Computed values

Calculations on ordered Ga$_{0.5}$Al$_{0.5}$Sb (P-4m2, #115) (+1.2% (001) biaxial strain) with rSCAN yield a m$_e$* of 0.12 m_0.
Experimentally, unstrained AlAs (zincblende, F-43m) has an electron mass of 0.35 m_e (X minimum). With DFT-LDA, we obtain for zinc-blende AlAs (F-43m, #216) (uniaxial strain ε = -1% along [111]) a m$_e$* of 0.41 m_0.
Experimentally, CdS (phase not stated) has an electron mass of 0.2 m_e (isotropic). Calculations on zinc-blende CdS with DFT (PBEsol) yield a m$_e$* of 0.11 m_0.
As measured, unstrained SiC (cubic, F-43m) has an electron mass of 0.345 m_e (average mass at X valley). With r2SCAN meta-GGA, we obtain for 3C-SiC (F-43m, #216) (+0.5% (001) biaxial strain) (remark: doubtful: the result may have an error that comes from the set-up or the analysis) a m$_e$* of 0.29 m_0.
With GLLB-SC, we obtain for α-AlF3 (R-3c) a m$_e$* of 0.61 m_0.
With DFT (PBEsol), we obtain for calcite-type GaBO$_3$ (R-3c, #167) a m$_e$* of 0.58 m_0.
With DFT (PBEsol), we obtain for ordered Sc$_{0.5}$Al$_{0.5}$N (P-4m2, #115) a m$_e$* of 0.61 m_0.
Measurements on SnO2 (P42/mnm) find an electron mass of 0.3 m_e (density-of-states). With PBE+D3(BJ), we obtain for SnO$_2$ (P-3m1, #164) a m$_e$* of 0.28 m_0.
With DFT-LDA, we obtain for TiSiC$_2$ (P3m1, #156) (uniaxial strain ε = +0.75% along [11-20]) (remark: doubtful: the k-points may have missed a band edge, or a crossing of bands) a m$_e$* of 0.28 m_0.
Calculations on B3 AlP ((001)-plane biaxial strain: +1%, cell clamped out of plane) with revPBE+D3 (remark: doubtful: the result may have an error that comes from the set-up or the analysis) yield a m$_e$* of 0.34 m_0.
Measurements on unstrained ZnS (zincblende, F-43m) find an electron mass of 0.3 m_e (298 K). Calculations on zinc-blende ZnS (F-43m) (-0.8% biaxial strain in the (001) plane) with revPBE+D3(BJ) yield a m$_e$* of 0.18 m_0.
With SCAN, we obtain for ordered Mg$_{0.5}$Zn$_{0.5}$O (P-4m2, #115) (+2% (100) biaxial strain) a m$_e$* of 0.28 m_0.